gas-phase reaction RhCp(CO)2 → RhCp(CO) + CO | a collision-limit estimate on ωB97M-V//PBE0-D3(BJ) with Lindemann falloff (remark: not checked against measurements; a ground state's spin is unsure) | log10(k$_{max}$ / s⁻¹) at 300 °C in 100 Pa N$_{2}$, with k$_{max}$ an upper bound on the rate constant -1.1
H-terminated Si(100)-(2×1) (one H per dimer atom) after addition of 0.8 HF per nm², recoil ejection of F from the surface, 1.18 nm² slab at 0 K, outermost F with 1 bond to substrate Si, launched at 7.33 eV along the outward normal, single run | r2SCAN molecular dynamics | normal translational energy E$_{n}$ of F at time 6.47 fs 5.89 eV | normal translational energy E$_{n}$ of F at time 13.98 fs 4.03 eV | normal translational energy E$_{n}$ of F at time 22.8 fs 2.64 eV | normal translational energy E$_{n}$ of F at time 33.3 fs 1.77 eV | normal translational energy E$_{n}$ of F at time 45.3 fs 1.31 eV | normal translational energy E$_{n}$ of F at time 60.3 fs 1.07 eV
O vacancy with added F near the Si$_{4}$O$_{5}$N$_{2}$/Si(001) interface, d$_{int}$ = 0.3 Å (in a-Si$_{4}$O$_{5}$N$_{2}$, from interface #1) | DFT (r2SCAN) (remark: one site in one model; shallow levels aren't counted; its depth differs with its charge) | preferred charge state for a Fermi level at the Si valence-band edge 1 e | equilibrium defect charge for the Fermi level at E$_{C}$ of Si -1 e
gas-phase DEA channel TaCl$_{2}$(NH$_{2}$) + e⁻ → TaCl$_{2}$ + NH$_{2}$⁻ | CCSD(T)//ωB97X-D3(BJ) (remark: not checked against measurements; a ground state's spin is unsure) | thermochemical threshold at 0 K 3.67 eV
electron-impact ion-pair formation from gas-phase SiCl$_{2}$BrI giving SiCl$_{2}$Br⁺ and I⁻ | CCSD(T)//ωB97X-D3(BJ) (remark: not checked against measurements) | thermochemical threshold at 0 K 7.81 eV
amorphous In-Ga-Zn oxide (In:Ga:Zn = 1:3:6), O atom (bonded to 1 Ga and 2 Zn; 3.00 Å from the defect) at interstitial H (charge +1; as a hydroxyl; nearest metals Ga at 2.4 Å, Zn at 2.4 Å, Ga at 2.6 Å, In at 2.9 Å and Ga at 3.1 Å) | DFT (r2SCAN) (remark: such values missed their lab check; a learned potential made the glass) | ¹⁷O quadrupole coupling C_Q (eQV_zz/h) 5.05 MHz | η (EFG) 0.60
ordered Hf$_{0.5}$Zr$_{0.5}$O$_{2}$ (#7), H$_{i}$-V$_{O}$, polar orthorhombic phase, Hf and Zr in alternate (001) planes, charge -2, spin 1/2, on the O site with 1 Hf and 2 Zr at a mean 2.11 Å, about C1 symmetry, nucleus: Zr with 1 H at 2.10 Å and 6 O at 2.10 to 2.75 Å, 3.17 Å from the atom with the most spin | r2SCAN on HSE06 geometries (remark: not checked against measurements) | ⁹¹Zr quadrupole coupling constant C$_{Q}$ 28.0 MHz
FSG (SiOF) with 7 at.% F (modeled as Si$_{36}$F$_{8}$O$_{68}$), reaction Si-F + NH3 → Si-NH2 + HF of one molecule with one Si-F bond, at one 1.58 Å bond picked for a low transition state, with the attacked Si bonded to F at 1.58, O at 1.60, O at 1.61 and O at 1.62 Å, and the leaving F to Si at 1.58 Å, the 2nd of 2 such | rev-vdW-DF2 on r2SCAN+rVV10 geometries (remark: barely checked against measurements; the glass is a bond-switching model; other bonds change too; probably about 0.2 eV too low, to judge by coupled cluster on molecules; the highest of 2 saddles) | ΔE‡ (relative to the separated gas molecule and glass) 0.41 eV | activation energy relative to the molecule's lowest-energy state next to the bond 0.86 eV
monoclinic HfO$_{2}$(001) sandwiched between Ti$_{3}$AlC(001) electrodes, O atom (bonded to 3 Hf at 2.04 to 2.21 Å; 3.1 Å from the defect's centre; 4.3 Å into the monoclinic HfO2(001) from the electrode's outer plane) at Al on Hf's site (2.8 Å into the monoclinic HfO2(001) from the electrode's outer plane) in a stack | LAK ΔSCF on r2SCAN geometries (remark: atoms' shifts narrowly missed their lab check; one small model of the interface; the stack's own moments are left out) | ΔE$_{B}$(O 1s) relative to the same atom in the defect-free system -0.33 eV
amorphous SiN:H network in which H makes up 20% of the atoms (Si$_{44}$N$_{62}$H$_{26}$ cell), reaction Si-H + CH3OH → Si-OCH3 + H2 of one molecule with one Si-H bond, one representative site, reacting bond 1.47 Å, attacked Si coordinated by H (1.47 Å) and 3 N (1.69, 1.70, 1.71 Å), leaving H by 1 Si | PBE0-D3(BJ) on r2SCAN+rVV10 geometries (remark: not checked against measurements; the glass is a bond-switching model) | pre-reactive complex energy relative to the separated reactants (free molecule and empty glass) -0.93 eV
the gas-phase dissociation IrFCl3⁻ → IrCl3⁻ + F | ωB97M-V//ωB97X-D3(BJ) (remark: not checked against measurements; a ground state's spin is unsure) | reaction energy for dissociation at 0 K 4.19 eV
bilayer of GaSe-type In2SSe (S-In-In-Se from the bottom) on InSe in AbbA CaaC stacking, stacking written from the bottom layer up, anion sites capitalized, lattice mismatch fully accommodated by strain | rev-vdW-DF2 (remark: not checked against measurements) | absolute VBM position (referenced to the vacuum above) -5.834 eV | conduction band minimum relative to the top vacuum level -4.830 eV
silicon-rich a-SiN:H ([H] = 13 at.%, cell composition Si$_{52}$N$_{56}$H$_{16}$), reaction Si-N + HF → Si-F + H-N of one molecule with one Si-N bond, one representative scissile bond of 1.71 Å making angles of 115° and 118° at N, first shells: 1 H and 3 N around the attacked Si, 3 Si around the leaving N | r2SCAN on r2SCAN+rVV10 geometries (remark: barely checked against measurements; the glass is a bond-switching model; probably about 0.2 eV too low, to judge by coupled cluster on molecules; the attacked bond doesn't fully break) | ΔE‡ (relative to the separated gas molecule and glass) 1.14 eV | activation energy relative to the molecule's lowest-energy state next to the bond 1.05 eV
non-crystalline In–Ga–Zn oxide with [In]:[Ga]:[Zn] = 1:4:1, Ga atom (with a share of the trapped electrons; neighbours O at 1.92, 1.94 and 1.96 Å; nearest metal In at 2.74 Å; 1.7 Å from the defect) at an O vacancy holding one H (charge -1; as H on metal; the missing O was bonded to 1 In and 2 Ga; nearest metals Ga at 1.7 Å, In at 1.8 Å, Ga at 2.3 Å, Ga at 3.2 Å and Ga at 3.3 Å) | HSE06 ΔSCF on r2SCAN geometries (remark: not checked against measurements; a learned potential made the glass; metals trap two of the electrons, and in HSE06 such forms are almost never as stable as charge +1; without the cell's charged background, about 0.2 eV higher per unit of positive charge) | Ga 2p core-level shift (CLS) from the mean Ga binding energy in the pristine film -0.58 eV
gaseous TeS, name: tellurium monosulfide | ωB97M-V//ωB97X-D3(BJ) | spin multiplicity of the ground state 3
bare a-InGaZnO$_{4}$, surface Zn atom (bonded to 3 O, and to N of the adsorbate; 1.6 Å below the adsorbate-free surface's top heavy atom) beside intact adsorbed Sn(NMe2)4, areal coverage of 0.86 per square nanometer | r2SCAN ΔSCF on r2SCAN+rVV10 geometries (remark: its lab check passed, but had no case like this; one small patch, and a learned potential made the glass) | XPS chemical shift of Zn 2p3/2 from the substrate component 0.32 eV | Zn 2p3/2 core-level shift excluding final-state screening, relative to the same line of the substrate 0.44 eV | final-state term of ΔE$_{B}$(Zn 2p3/2) relative to the substrate peak -0.12 eV
gaseous Ge(OEt)3, name: triethoxogermanium | ωB97M-V//ωB97X-D3(BJ) | proportion of O 2p character in the extra electron's orbital in the optimised anion structure 31 % | proportion of Ge 4p character in the extra electron's orbital in the optimised anion structure 31 % | proportion of Ge 4s character in the extra electron's orbital in the optimised anion structure 26 % | proportion of C 2p character in the extra electron's orbital in the optimised anion structure 5 % | √⟨r²⟩ of the excess-electron orbital at the anion's equilibrium structure 1.9 Å
gas-phase dissociative ionization e⁻ + SiH3(OPh) → SiH3 + OPh⁺ + 2 e⁻ | r2SCAN-D4//ωB97X-D3(BJ) (remark: not checked against measurements) | thermochemical threshold at 0 K 12.39 eV
Y,Ge-codoped polar orthorhombic (Pca2_1) Hf$_{0.5}$Zr$_{0.5}$O$_{2}$ with Y on 6.25% and Ge on 3.12% of the cation sites and compensating vacancies on 1.56% of the O sites, cell relaxed to zero stress, single Zr$_{15}$Hf$_{14}$Y$_{2}$GeO$_{63}$ SQS, all units switched together via the tetragonal structure | r2SCAN+rVV10 | V$_{TS}$ per cation 33.77 Å³ | calculated electronic band gap (at the transition state) 4.10 eV
elemental rhodium (#225), silicon on a rhodium site at a coherent twin boundary (CTB) on (111) | DFT (r2SCAN) (remark: not checked against measurements) | segregation energy at the site closest to the fault plane (negative = bound) -0.057 eV | ΔE$_{seg}$ (most favorable site near the fault, negative = segregation favored) -0.073 eV
free pair of neutral arsenic and niobium atoms, pair energy minus the sum of the isolated-atom energies, lowest state found | scalar-relativistic ωB97M-V (remark: not checked against measurements) | interaction energy at a separation of 1.3 Å 43.66 eV | interaction energy at a separation of 1.4 Å 27.53 eV | interaction energy at a separation of 1.5 Å 16.96 eV | interaction energy at a separation of 1.6 Å 9.474 eV | interaction energy at a separation of 1.8 Å 1.247 eV | interaction energy at a separation of 2 Å -1.981 eV
tantalum disilicide (#180), Mn in solid solution, rich conditions defined by equilibrium with the elemental solids or by vacancy formation energies falling to zero, other intermetallic or compound phases disregarded | RPBE on r2SCAN geometries (remark: not checked against measurements) | equilibrium activation energy for diffusion by the interstitial mechanism, relative to its most stable site (Ta-rich limit) 3.89 eV | equilibrium activation energy for diffusion by the interstitial mechanism, relative to its most stable site (Si-rich limit) 4.23 eV
monoclinic (P21/c) ZrO2 with N on 3.12% of the anion sites and F on 3.12% of the anion sites, Zr$_{32}$O$_{60}$N$_{2}$F$_{2}$ supercell, zero stress | r2SCAN+rVV10 | monoclinic angle 99.4 ° | V per cation 35.24 Å³
ordered Ge$_{0.25}$Si$_{0.75}$ (#115), K$_{Ge}$, alloy with an ordered atomic arrangement | DFT (r2SCAN) (remark: this charge state isn't settled; may be far off, from a poor partition) | Bader charge of the K atom in charge state +1 0.73 e | Bader charge of the K atom in charge state -1 0.72 e
isolated system of two neutral lithium atoms, for the lowest-energy unrestricted determinant found | scalar-relativistic r2SCAN | ⟨S²⟩ at 0.25 Å 0.00 | ⟨S²⟩ at 0.3 Å 0.00 | ⟨S²⟩ at 0.35 Å 0.00 | ⟨S²⟩ at 0.4 Å 0.00 | ⟨S²⟩ at 0.45 Å 0.00 | ⟨S²⟩ at 0.5 Å 2.00
RuCp2 adsorbed on hydroxylated monoclinic HfO2(-111), with 2.3 terminal OH, 2.3 bridging OH and 2.3 H2O per nm², coverage 0.76 per nm², intact | r2SCAN+rVV10 | surface distortion energy 0.32 eV | deformation energy of the adsorbate 0.03 eV | E$_{int}$ between the deformed adsorbate and surface -1.16 eV | adsorption energy contribution from nonlocal vdW correlation -0.55 eV
WC-type tantalum(III) nitride, V$_{Ta}$-Si$_{Ta}$, minimum-energy geometry along the jump path | RPBE (remark: not checked against measurements) | defect relaxation volume -4.6 Å³ | solute local moment 0.0 Bohr magnetons | defect-induced magnetic moment change ΔM 0.0 Bohr magnetons
MoSi2-type Ti2Zn (I4/mmm), r2SCAN structure | LAK + Boltzmann transport with a constant mean free path (remark: not checked against measurements) | three-axis-averaged transverse orbital Δρ/ρ(0) at Bℓ = 100 T nm (ℓ the mean free path) 0.54 % | three-axis-averaged transverse orbital Δρ/ρ(0) at Bℓ = 1000 T nm (ℓ the mean free path) 24 % | orbital magnetoresistance with field parallel to current (average of three axes, B times mean free path = 100 T nm) 0.19 % | orbital magnetoresistance with field parallel to current (average of three axes, B times mean free path = 1000 T nm) 8.6 %
sinoite (disilicon dinitride oxide), H$_{i}$-V$_{O}$, energetically preferred configuration in each charge state | DD-r2SCAN (remark: the supercell may bias an open shell's anisotropy; not checked against measurements) | change in formation energy per unit tensile biaxial strain in the (001) plane for charge state -2 with the Fermi level at the valence band maximum 35 meV/% | linear coefficient of E$_{f}$(ε) for uniaxial stress in the [100] direction, ε > 0 in tension, charge state -2, ε$_{F}$ at the VBM 22 meV/%
AlCl3 adsorbed on AlN(10-10), with one OH on each top Al and one H on each top N, coverage 1.08 per nm², intact | RPBE-D3//r2SCAN+rVV10 (remark: not checked against measurements; the surface is metastable, as it has a lower form; a bond of the surface opens) | binding energy relative to ½ Al$_{2}$Cl$_{6}$ (negative = more stable than ½ Al$_{2}$Cl$_{6}$) -1.31 eV
Ti substituting for Si at the (211) twin boundary in C11b WSi2, one solute atom per 0.85 nm² | DFT (PBEsol) (remark: not checked against measurements) | Rice-Wang embrittlement energy per solute atom, signed negative for embrittlers and positive for cohesion enhancers, solute at its lowest-energy site on either fracture surface 0.91 eV
free-standing 2H-MoTe$_{2}$ monolayer with Fe at the Mo site | hybrid DFT (HSE06) (remark: such values missed their lab check) | (0/-) charge transition level above the VBM 0.88 eV | (0/-) charge transition level below the CBM 0.69 eV | defect level ε(0/-1) with respect to the vacuum level -4.34 eV